PBEsol gives V₂TiMo₃C₆ (P3m1) a formation energy of -0.31 eV/atom. HSE06 predicts that GaYCO (R3̄m) has a formation energy of -1.46 eV/atom. HSE06 gives PtPdNi2Si2 (P4mm) a formation energy of -0.78 eV/atom. r²SCAN gives MnFePtAl (F-43m) a formation energy of -0.48 eV/atom. PET-MAD-S 1.6 (machine-learned potential) predicts that CdNa₂Cs₂P₂ (R3̄m) has a formation energy of -0.40 eV/atom. MACE-MPA-0 (machine-learned potential) gives CuNi2Si (P4/mmm) a formation energy of -0.32 eV/atom. PBEsol predicts that Cu₄TaMg (F4̄3m) has a formation energy of 0.09 eV/atom. PBEsol gives Hg₂Be₂STe₃ (Pmm2) a formation energy of -0.24 eV/atom. PBEsol gives In2AsAlSb4 (Pm) a formation energy of 0.05 eV/atom. PET-OMat-S (machine-learned potential) predicts that GaLiCs₂Cl₆ (P3̄m1) has a formation energy of -1.82 eV/atom. mBEEF gives Sr₃Ra₃S₂O₄ (P1̄) (remark: doubtful: it includes the strain energy of another functional's geometry) a formation energy of -2.50 eV/atom. r²SCAN predicts that Ti₂PbBaO₆ (P4mm) has a formation energy of -2.97 eV/atom. r²SCAN predicts that TaGe (I4₁/amd) has a formation energy of 0.05 eV/atom. PBEsol predicts that VReSb4 (Cm) has a formation energy of 0.07 eV/atom. PBEsol predicts that tin disulfide (SnS₂) (I4̄2d) has a formation energy of -0.32 eV/atom. In experiments on SnS2 (berndtite, P-3m1), the formation enthalpy is -40 kcal/mol. SevenNet-l3i5 (machine-learned potential) gives TiZrSi₂ (Pmn2₁) a formation energy of -0.84 eV/atom.